W2C [P-31m, #162], Li diffusing by the vacancy mechanism, on the W sublattice, in a pair with one W vacancy by RPBE on r²SCAN geometries (remark: the same calculation in r2SCAN missed its lab check) -> activation energy of diffusion at a fixed vacancy concentration 2.99 eV
V2N [P-31m], Zn migration by the vacancy mechanism, on V's site, paired with a vacancy of V, rich limits set by the pure elements or spontaneous vacancies, ignoring other compounds by RPBE on r²SCAN geometries (remark: the same calculation in r2SCAN missed its lab check; a structure wasn't relaxed in its final electronic state; diffusion in real samples may be far faster) -> Q with thermal equilibrium vacancies (V-rich limit) 4.85 eV, Q with thermal equilibrium vacancies (N-rich limit) 3.57 eV
CH3C* → CH2C* + H* step on a θ-CuAl2(101) slab with mixed Al/Cu termination by harmonic transition-state theory on rev-vdW-DF2 (remark: this method missed its lab check on barriers) -> log10(k_f/s⁻¹) at 200 °C 3.0, log10(k_f/s⁻¹) at 300 °C 4.6, log10(k_f/s⁻¹) at 400 °C 5.8
a-Hf2Si2O5N2, reaction Hf-O + NH3 → Hf-NH2 + H-O of one molecule with one Hf-O bond, one site picked for a low TS, d(Hf–O) = 2.24 Å, CN(attacked Hf) = 6 O, CN(leaving O) = 1 Si + 2 Hf, angles to the bond at O = 98°, 142° by PBE0-D3(BJ) on r²SCAN+rVV10 geometries (remark: barely checked against measurements; a learned potential made the glass; other bonds change too; probably about 0.2 eV too low, to judge by coupled cluster on molecules; the search is unsure in glasses with a metal; includes a lasting rearrangement of the glass) -> E_TS (vs. free gas + empty glass) -0.31 eV
fourth transition state in the aqueous cleavage of the Si-Sb bond of SiF3-SbH2 (a cluster model of antimony-doped silicon) by F⁻, 3 further explicit waters, etchant at 1 mol/L, associative path; at this point: H transfer by ωB97M-V/SMD//B3LYP-D4 -> IAO partial charge of the central Si 2.07 e, IAO-derived partial atomic charge on the Sb being displaced -0.32 e
(10-10) surface of AlN with one NH2 group on each outermost aluminum atom and one hydrogen atom on each outermost nitrogen atom, reaction N-AlMe2* + H → N-AlMe(CH2)* + H2 (hydrogen abstraction by a radical; following N-H* + AlMe3 → N-AlMe2* + CH4; the grafted Al is bonded to one N and one NH2 of the surface), cell area 0.93 nm² by RPBE//r²SCAN+rVV10 (remark: not checked against measurements) -> reactant E_ad (negative for exothermic adsorption) -0.01 eV
monoclinic HfO2 [P2_1/c, #14], pair made of a Ba-on-Hf substitution and interstitial H, N↑ − N↓ equivalent to 1 μB at q = -2 and 0 μB at q = -3 by r2SCAN (remark: one charge is never the lowest (negative U); such values missed their lab check) -> photoluminescence linewidth at 0 K for recombination of a conduction-band electron with the defect in charge state -2 0.64 eV
a free-standing (100) film of 6 cation layers cut from cubic (Fm-3m) ZrO2, with 2 H2O taken up on each face per 26 Å² cell by r²SCAN on r²SCAN+rVV10 geometries (remark: not checked against measurements; the film left that phase as it relaxed, and what it became depends on the search; sensitive to the arrangement of H) -> absolute value of the vacuum-level discontinuity across the film 0.04 eV